Simulation summary

At the r²SCAN-D4/SMD//B3LYP-D4 level, the aqueous cleavage of the Ge-H bond of GeH(GeH3)2-H (a cluster model of germanium) by HF2⁻ (no further explicit waters, etchant at 1 mol/L, direct path with no adduct) (remark: this method missed its lab check; the change with temperature is unreliable; with so few waters the separated reactants lie too high, so the etchant seems too reactive; ωB97M-V's barriers for Ge and SiGe are far above those from measured etch rates) shows a log10 of the Eyring rate constant per bond (s⁻¹) at 80 °C and 1 M etchant of -4.5.
At the DLPNO-CCSD(T)/CBS//B3LYP-D4 plus ωB97M-V/SMD solvation level, Si-Si scission by F⁻(aq) (Si model cluster: Si(OH)<sub>3</sub>-SiH<sub>3</sub>) (explicit solvation by 2 further H2O, 1 mol dm⁻³ etchant, by an associative mechanism) (remark: this method missed its lab check; the change with temperature is unreliable; B3LYP-D4 and ωB97M-V disagree, so the saddle may be misplaced) shows a log10 of the Eyring rate constant per bond (s⁻¹) at 80 °C and 1 M etchant of 5.4.
According to LC-ωPBE-D3(BJ)/SMD//B3LYP-D4, the rupture of the Si–O linkage of Si(OH)<sub>2</sub>F-OH by HF acting together with H<sub>3</sub>O⁺ in water (3 extra explicit H2O, [preassociated etchant] = 1 M, associative mechanism) (remark: this method missed its lab check; the change with temperature is unreliable) has a log10 of the Eyring rate constant per bond (s⁻¹) at 80 °C and 1 M preassociated etchant of 3.6.
According to r²SCAN-D4/SMD//B3LYP-D4, the aqueous cleavage of the Ge-Ge bond of Ge(GeH3)F2-GeH3 (a cluster model of germanium) by HF2⁻ (3 further explicit waters, etchant at 1 mol/L, associative path) (remark: this method missed its lab check; the change with temperature is unreliable; the vibrations don't confirm a saddle; B3LYP-D4 and ωB97M-V disagree, so the saddle may be misplaced; ωB97M-V's barriers for Ge and SiGe are far above those from measured etch rates) has a log10 of the Eyring rate constant per bond (s⁻¹) at 80 °C and 1 M etchant of -7.2.